DFT results

When I substituting for Se in a sheet of PtSSe (1 in 12) is calculated with MACE-MPA-0 (machine-learned potential), the substitution energy E_sub is 0.34 eV. When Nb substituting for Ta (11-fold site) in RuTaB (space group No. 51) (1 in 12) is calculated with r2SCAN-L (remark: doubtful: the cells may differ in a second way, such as a distortion that only some of them made, so their differences needn't come from the stated change), the electronic DOS in a window of about ±0.4 eV centered on the Fermi energy is 0.485 states/eV per atom. When the (11-20) facet of SnGeSiO6 (space group No. 149) (7.2 Å film) is calculated with HSE06 hybrid DFT, the distance between the top and bottom atomic planes of the slab is 6.655 Å. When the (110) facet of CuPd2V (space group No. 123) (5.8 Å film) is calculated with HSE06 hybrid DFT (remark: doubtful: it includes the strain energy of another functional's geometry), the E_surf is 1.75 J/m^2. We ran DFT (PBEsol) on ordered InP0.2As0.4Sb0.4 (space group No. 119) and found that its c44 is 31.08 GPa, its ν_VRH is 0.302, its Vickers hardness predicted by an empirical model is 3.584 GPa, its v_L (polycrystal) is 3.889 km s⁻¹, its shear sound speed (polycrystalline) is 2.073 km s⁻¹ and its Debye temperature Θ_D from the average sound velocity is 221.9 K. We ran HSE06+D3(BJ) on BiSb3Se4Te2 (space group No. 1) and found that its computed widest DOS gap near the Fermi level E_F is 0.645 eV and its computed HOMO-LUMO energy gap ΔE_HL is 0.645 eV. When a neutral Ga antisite on the Ir site in GaZn2NiIr2Zr3 (space group No. 8) (27-atom cell) is calculated with HSE06 hybrid DFT, the electronic DOS in a window of about ±0.4 eV centered on the Fermi energy is 0.457 states/eV per atom. We ran r2SCAN+SOC on a neutral Se vacancy defect (site 4 of 5) in Ti3Se5 (space group No. 2) (32-atom cell, Ti-rich) (remark: doubtful: it includes the strain energy of another functional's geometry) and found that its E_f is 1.34 eV. When Sn4Pd2Sb (space group No. 166) is calculated with DFT (PBEsol), the electronic DOS in a window of about ±0.4 eV centered on the Fermi energy is 0.474 states/eV per atom. When the (11-20) facet of delafossite AgScO2 (space group No. 166) (6.4 Å film) is calculated with r2SCAN+D3(BJ), the E_vac − E_CBM is 2.43 eV. When a neutral N vacancy defect (next to 1 In, 1 Sc and 4 Y) in ordered YSc0.5In0.5N2 (space group No. 65) (32-atom cell) is calculated with HSE06 hybrid DFT, the computed widest DOS gap near the Fermi level E_F is 1.134 eV and the computed HOMO-LUMO energy gap ΔE_HL is 0.000 eV. When the (11-20) facet of IrBaSbO6 (space group No. 149) (10.6 Å film) is calculated with DFT (PBEsol), the net magnetization is 0.11 Bohr magnetons per atom. When the (001) facet of Sn4Co (space group No. 142) (5.8 Å film) is calculated with r2SCAN meta-GGA, the work function φ is 4.19 eV. We ran EAM (force field) on TiAuAl (space group P-6m2) (remark: doubtful: it relaxed to a cell whose proportions differ from the given one's by over 8%) and found that its compression modulus is 101 GPa. We ran r2SCAN meta-GGA on Cu substituting for Ni in ZnNi4U (space group No. 216) (1 in 16) and found that its substitution energy E_sub is 0.52 eV. When the (101) surface of Au2Sn (space group I4/mmm) (10.2 Å film) is calculated with r2SCAN+SOC (remark: doubtful: it includes the strain energy of another functional's geometry), the E_surf is 0.59 J/m^2.